First-principles data

Q: What does DFT (r2SCAN) give for ZrSnS2Se2 (No. 8)?
A: The unit cell dimension a is 13.14 angstrom, the unit-cell parameter b is 7.562 angstrom, the c is 7.509 angstrom, the crystal density is 4.670 g/cm³, the mean distance to the closest neighbouring atom is 2.592 angstrom and the conventional unit-cell parameter β is 124.5 °.

Q: What does DFT (LDA) give for SnHg2Zn2S5 (No. 20) (remark: doubtful: the gap is so narrow that the bands may be inverted)?
A: The effective mass of electrons is 0.49 m_0.

Q: What does rVV10 give for C3H6N2S (P21/c) (remark: doubtful: the cells may differ in a second way, such as a distortion that only some of them made, so their differences needn't come from the stated change)?
A: The min. optical phonon freq. at Γ (imag. as negative) is -43.32 1/cm.

Q: What does PET-OMat-S+D3(BJ) (machine-learned potential) give for C10H2Cl2O2S2 (No. 14) (under 8 GPa) (remark: without LO-TO splitting)?
A: The top zone-centre optical mode is 3259 1/cm.